{"formula": "Y₂Ga₃", "sg": "Cmcm", "xc": "DFT (r2SCAN)", "K0 [GPa]": 77}
{"formula": "ZrTi₂O₂", "sg": "Cmmm", "xc": "r2SCAN, from the elastic constants", "longitudinal elastic wave velocity of the polycrystalline aggregate [km s⁻¹]": 7.76, "S-wave velocity VS of the polycrystalline aggregate [km s⁻¹]": 4.51, "elastic Debye temperature [K]": 645}
{"formula": "CuZrNb₂Se₆", "sg": "P6₃/mcm", "xc": "r2SCAN+rVV10", "mean atomic volume [Å^3/atom]": 20.7}
{"formula": "RuSeS", "sg": "P213", "xc": "r2SCAN+rVV10", "mean atomic volume [Å^3/atom]": 16.1}
{"formula": "Cr₂AsP₃", "sg": "C2/m", "xc": "DFT (r2SCAN)", "mean atomic volume [Å^3/atom]": 15.8}
{"formula": "TlPd2Se3", "sg": "P-3m1", "xc": "optB86b-vdW", "net magnetic moment μ [Bohr magnetons per atom]": 0.00}
{"formula": "TiTa₂O₆", "sg": "P4₂/mnm", "xc": "DFT (PBE)", "mass per unit volume [g cm⁻³]": 7.94, "decomposition energy ΔEd (compound minus competing phases) [meV atom⁻¹]": 26, "E_coh [eV per atom]": 7.24, "DOS at the Fermi level [per eV per atom]": 0.33}
{"formula": "LiFe₆PdN₂", "sg": "P4₂/mmc", "xc": "DFT (r2SCAN)", "mass per unit volume [g cm⁻³]": 7.14, "E_coh [eV per atom]": 4.49, "DOS at the Fermi level [per eV per atom]": 0.478}
{"formula": "europium(II) phosphate", "sg": "R3̄m", "xc": "DFT (PBE)", "largest local moment [μ_B]": 7.15, "net magnetization [T]": 0.62, "absolute value of the spin polarization at EF [%]": 87, "energy change from FM to the most stable non-FM ordering [meV per magnetic atom]": 0.0}
{"formula": "K3Ru4P4", "sg": "I4/mmm", "xc": "DFT (r2SCAN)", "formation energy [eV per atom]": -0.70}
{"formula": "BaZrN2", "sg": "P4/nmm", "xc": "DFT (PBE)", "mean atomic volume [Å^3/atom]": 18.4}
{"formula": "LaNiAl₂H", "sg": "Cmcm", "case": "spin-unpolarized", "xc": "DFT (r2SCAN)", "mass per unit volume [g cm⁻³]": 5.29, "E_coh [eV per atom]": 4.18, "DOS at the Fermi level [per eV per atom]": 0.25}
{"formula": "LaAcSeS2", "sg": "Pnma", "xc": "r2SCAN+D4", "mean atomic volume [Å^3/atom]": 27.2}
{"formula": "FeRuF₆", "sg": "R3̄", "xc": "r2SCAN+rVV10", "formation energy [eV per atom]": -2.24}
{"formula": "Ge₃Sb₂As₄Te", "sg": "R3m", "xc": "vdW-DF3-opt2", "mean atomic volume [Å^3/atom]": 27.5}
{"formula": "CaPb(CO₃)₂", "sg": "R3̄", "xc": "r2SCAN+rVV10", "mean atomic volume [Å^3/atom]": 13.2}